First-principles data

crystal, system, theory, remark, "per-cell reduction in infrared intensity IIR, from peak height as a single-line equivalent [km/mol]"
(101)-oriented alpha-cristobalite SiO2 with 4.9 Q3 Si-OH surface sites per nm², "loss peak (mostly the O-H stretch of OH bonded to Sn; the higher in wavenumber of 2 such) in the infrared difference spectrum (after less before, reacting groups only, field normal to the surface, 20 cm-1 line width) of the step Sn-O-H* + HfCl4 → Sn-O-HfCl3* + HCl (earlier: SnCl4 binds at O-H and loses Cl as HCl, then H2O replaces the grafted group's Cl with OH, releasing HCl (three times)), 1.6 nm² cell", r²SCAN+rVV10, not checked against measurements; the product may have lower forms, 30